DFT results

In$_{2}$Al$_{5}$Sb$_{7}$ (R3m) was studied in PET-MAD-S 1.6 (machine-learned potential), where its bulk modulus equals 48 GPa.
HfTiBS (R3m) was studied in MACE-MPA-0 (machine-learned potential), where its bulk modulus equals 146 GPa.
Within PBEsol, Mn$_{3}$Pb (P6$_{3}$/mmc) is found to have a bulk modulus of 133 GPa.
Within MACE-MPA-0 (machine-learned potential), ZrAuCuAl (F-43m) is found to have a bulk modulus of 131 GPa.
Within SevenNet-0 (machine-learned potential), BaZn$_{2}$GeGa (I4mm) is found to have a bulk modulus of 44 GPa.
TiTa$_{2}$W$_{3}$ (P4/mmm) was studied in HSE06, where its bulk modulus equals 241 GPa.
Rb5AgO2Te (P4/mmm) was studied in GAM, where its bulk modulus equals 19 GPa.
GaAl3Sb4 (P-4m2) was studied in PET-OMAD-S (machine-learned potential), where its bulk modulus equals 47 GPa.
Pd$_{6}$GeSi$_{2}$ (P-6) was studied in SevenNet-l3i5 (machine-learned potential), where its bulk modulus equals 168 GPa.
SiSn$_{3}$O$_{8}$ (C2/m) was studied in PBEsol, where its bulk modulus equals 206 GPa.
Within PBEsol, Li₂ZnGeS₄ (I4̄2m, #121) is found to have a bulk modulus of 49 GPa.
Ca2Ru (Fm-3m) was studied in LDA, where its bulk modulus equals 47 GPa.
Within MACE-MPA-0 (machine-learned potential), La3O4Br (P4/mmm) is found to have a bulk modulus of 52 GPa.
MgInGaTe$_{4}$ (I-4) was studied in PBEsol, where its bulk modulus equals 28 GPa.
Na$_{3}$H$_{2}$At (I4/mmm) was studied in PBEsol, where its bulk modulus equals 19 GPa.
Mg$_{4}$CuAg$_{2}$ (R-3m) was studied in PBEsol, where its bulk modulus equals 59 GPa.
Within MACE-MPA-0 (machine-learned potential), CaCu$_{4}$Zn$_{2}$ (I4/mmm) is found to have a bulk modulus of 78 GPa.
In4Si3GeO14 (R-3m) was studied in PBEsol, where its bulk modulus equals 233 GPa.
Sc$_{3}$Se$_{2}$S$_{2}$ (C2/m) was studied in PBEsol, where its bulk modulus equals 67 GPa.
Within PBEsol, Nb$_{2}$Mo (I4/mmm) is found to have a bulk modulus of 211 GPa.
Within rVV10, bismuth selenoiodide (BiSeI) (P6$_{3}$mc) is found to have a bulk modulus of 25 GPa.
Within PBEsol, InGa$_{5}$NPAs$_{4}$ (Pmm2) is found to have a bulk modulus of 79 GPa.
BaIrGeO6 (P312) was studied in MACE-MPA-0 (machine-learned potential) (remark: not the ground state), where its bulk modulus equals 86 GPa.
Ni$_{3}$Zn$_{3}$Si (R-3m) was studied in PET-OMat-S (machine-learned potential), where its bulk modulus equals 137 GPa.
MgCu$_{2}$GeTe$_{4}$ (I-42m) was studied in r²SCAN, where its bulk modulus equals 53 GPa.
Within PBEsol, MoNi$_{2}$Zn (P4/mmm) is found to have a bulk modulus of 210 GPa.
Experimentally, SiO2 (amorphous, fused quartz) at ambient pressure has a bulk modulus of 36.9 GPa (293 K). silica (SiO$_{2}$) (C222$_{1}$) (at a pressure of 2 GPa) was studied in PBEsol, where its bulk modulus equals 27 GPa.
Zr$_{3}$MoIn$_{2}$C$_{2}$ (P3m1) was studied in PBEsol, where its bulk modulus equals 141 GPa.
Within SevenNet-0 (machine-learned potential), Ti$_{4}$PtAg (Cmmm) is found to have a bulk modulus of 146 GPa.
SrScPt$_{2}$Ga$_{4}$ (Amm2) was studied in PBEsol, where its bulk modulus equals 94 GPa.
Mg4ZnHgO6 (C2/m) was studied in PBEsol, where its bulk modulus equals 153 GPa.
Sc$_{3}$Co$_{6}$In$_{2}$Ga (C2/m) was studied in PET-OMat-S (machine-learned potential), where its bulk modulus equals 133 GPa.